[LDA (VWN)] UCuSn in P63/mmc, no. 194, +3% (0001) biaxial strain: net magnetization = 0.83 μB per atom
[PBEsol] CrVZrN3 in P3m1, no. 156, -0.75% (0001) biaxial strain: a = 3.016 Å, lattice parameter c = 7.212 Å, crystallographic density Dx = 6.903 g/cc, mean NN distance = 2.082 Å, shortest V nearest-neighbour distance = 2.052 Å, d_max from V to its first coordination shell = 2.102 Å
[LDA+U] Y3Co2Zn in P4/mmm, no. 123: density of electronic states g(E) within roughly 0.2 eV on either side of the Fermi level = 0.749 states/eV per atom, spin polarization around the Fermi energy = -0.75 %, maximum site-projected spin moment = 0.130 Bohr magnetons
[PET-MAD-S 1.6 (machine-learned potential)] ordered Zr0.25Ti0.75O2 in Pm, no. 6, ε = +2.4% along [010], all other strain components zero: strain-induced change in total energy = 7.111 meV/atom, uniaxial stress σ (positive in tension) = 7.660 GPa
[r²SCAN] aluminum tantalate in Cmcm, no. 63: crystallographic density Dx = 6.377 g/cc, mean NN distance = 1.852 Å, a = 5.651 Å, lattice parameter b = 8.537 Å, lattice parameter c = 5.871 Å, mean Ta-site bond distance (CN = 4) = 1.863 Å [experiment: AlTaO4 (alumotantite, Pbcn): density 7.47 g/cm³]
[SCAN] Au3Cd in I4/mmm, no. 139: density of electronic states g(E) within roughly 0.2 eV on either side of the Fermi level = 0.280 states/eV per atom, Fermi-surface average of vF = 13.58 10⁵ m/s
[r²SCAN] delta-U2Ti: average volume per atom = 18.1 Å^3/atom
[PBEsol] In4Al3Sb2As5 in R3m, no. 160, -2.4% (10-10) biaxial strain: average volume per atom = 26.9 Å^3/atom